When AsLiSn3Te5 (R3m) is calculated with HSE06, the net spin moment is 0.0 μB per atom.